Simulation summary

Br1 Mg2 P1 in R3m
functional: PBE+D3
GH: 9.68 GPa
isotropic Young's modulus in the Voigt–Reuss–Hill (VRH) scheme: 26.23 GPa
C11: 63.36 GPa
C12: 37.88 GPa
C13: 14.12 GPa

Ge1 O7 Sc2 Si1 in Cm
functional: MACE-MPA-0 (machine-learned potential)
GH: 59.83 GPa
isotropic Young's modulus in the Voigt–Reuss–Hill (VRH) scheme: 158.2 GPa
Hill-averaged Poisson ratio: 0.322
aggregate compressional wave velocity VP: 7.851 km/s
aggregate shear-wave velocity VS: 4.021 km/s
θD from elastic constants: 580.3 K

C3 Ta2 W1 in C2/m
functional: PET-OMAD-S (machine-learned potential)
GH: 150.9 GPa
isotropic Young's modulus in the Voigt–Reuss–Hill (VRH) scheme: 392.3 GPa

B1 In1 P2 in R3m
functional: r2SCAN
GH: 51.36 GPa
isotropic Young's modulus in the Voigt–Reuss–Hill (VRH) scheme: 129.3 GPa
C11: 134.7 GPa
C12: 52.86 GPa
C13: 49.91 GPa